DFT results

We ran r2SCAN+rVV10 on cubic Sc₃ZnO [Pm3̄m, #221] and found that its near-Fermi-level density of states (DOS, window half-width ≈ 0.2 eV) is 0.417 states/eV per atom, its direction-averaged Drude plasma frequency is 3.048 eV and its bulk resistivity × MFP, directional mean is 19.65 10⁻¹⁶ Ω m². When cubic NbRhCu₄ [F4̄3m, #216] (at 6 GPa) is calculated with HSE12, the near-Fermi-level density of states (DOS, window half-width ≈ 0.2 eV) is 0.099 states/eV per atom. We ran vdW-DF-cx on trigonal dihafnium nitride [P3̄m1, #164] and found that its near-Fermi-level density of states (DOS, window half-width ≈ 0.2 eV) is 0.803 states/eV per atom and its average Fermi velocity is 3.069 10⁵ m/s. When tetragonal dinickel boride [I4/mcm, #140] (-2.4% uniaxial strain along [001]) is calculated with AM05, the near-Fermi-level density of states (DOS, window half-width ≈ 0.2 eV) is 0.645 states/eV per atom. We ran HSE06 on PtNi2Si3 [P4/mmm] and found that its near-Fermi-level density of states (DOS, window half-width ≈ 0.2 eV) is 0.204 states/eV per atom. When tetragonal Sc₂ZrNbGe₂ [P4̄m2, #115] is calculated with LDA+SOC, the near-Fermi-level density of states (DOS, window half-width ≈ 0.2 eV) is 0.867 states/eV per atom. When trigonal SnPtS₃Te [P3m1, #156] is calculated with LDA (VWN), the near-Fermi-level density of states (DOS, window half-width ≈ 0.2 eV) is 0.286 states/eV per atom. We ran MS2 on BaAuGe3 [I4mm] and found that its near-Fermi-level density of states (DOS, window half-width ≈ 0.2 eV) is 0.248 states/eV per atom. When monoclinic Ca₂AuGa₃ [Cm, #8] is calculated with HSE06, the near-Fermi-level density of states (DOS, window half-width ≈ 0.2 eV) is 0.335 states/eV per atom. We ran r2SCAN on trigonal Ti₂TaRe₃ [P3m1, #156] and found that its near-Fermi-level density of states (DOS, window half-width ≈ 0.2 eV) is 0.637 states/eV per atom, its direction-averaged Drude plasma frequency is 4.571 eV, its unscreened plasma energy in the basal plane is 4.655 eV, its ħω_p,c is 4.397 eV, its bulk resistivity × MFP, directional mean is 11.21 10⁻¹⁶ Ω m² and its (ρλ)_ab is 10.87 10⁻¹⁶ Ω m². We ran vdW-DF-cx on Sc3Ag2Zn [P4/mmm] (on the lattice of Sc3Ni2Zn) and found that its near-Fermi-level density of states (DOS, window half-width ≈ 0.2 eV) is 0.799 states/eV per atom. When Nb2SiC [P63/mmc] is calculated with LDA, the near-Fermi-level density of states (DOS, window half-width ≈ 0.2 eV) is 0.356 states/eV per atom. We ran PBEsol on Ga4AlAsSb4 [R3m] and found that its near-Fermi-level density of states (DOS, window half-width ≈ 0.2 eV) is 0.034 states/eV per atom, its Hill-averaged shear modulus G_H is 31.29 GPa, its Hill Young's modulus E_H is 78.78 GPa, its elastic constant C11 is 100.1 GPa, its elastic constant C12 is 34.04 GPa and its elastic constant C13 is 27.97 GPa. When tetragonal FeRh₄Ge₃ [P4/mmm, #123] (on the lattice of FeCo4Ge3) is calculated with HSE06, the near-Fermi-level density of states (DOS, window half-width ≈ 0.2 eV) is 0.391 states/eV per atom, the near-E_F spin polarization is -8.37 % and the maximum site-projected spin moment is 3.377 Bohr magnetons. When orthorhombic La₂CuNi₂ [Immm, #71] is calculated with PBEsol, the near-Fermi-level density of states (DOS, window half-width ≈ 0.2 eV) is 0.806 states/eV per atom, the Hill-averaged shear modulus G_H is 19.60 GPa, the Hill Young's modulus E_H is 54.60 GPa, the direction-averaged Drude plasma frequency is 3.827 eV, the bulk resistivity × MFP, directional mean is 12.57 10⁻¹⁶ Ω m² and the Poisson's ratio (Voigt–Reuss–Hill average) is 0.393. When ZnGa3Si4 [Imm2] is calculated with r2SCAN, the near-Fermi-level density of states (DOS, window half-width ≈ 0.2 eV) is 0.369 states/eV per atom.